crystal	space group	method	result
cubic TlHo	Pm-3m	r²SCAN	average self-force constant of Ho 71 N/m; average self-force constant of Tl 59 N/m
rock salt NiO	-	r2SCAN+U	average self-force constant of Ni 206 N/m; average self-force constant of O 173 N/m
monoclinic NbO2F	Cc	r²SCAN	average self-force constant of Nb 532 N/m; average self-force constant of O 236 N/m; average self-force constant of F 101 N/m
rhombohedral Zr3FeF15	R-3c	r2SCAN+U	average self-force constant of Fe 292 N/m; average self-force constant of Zr 418 N/m; average self-force constant of F 132 N/m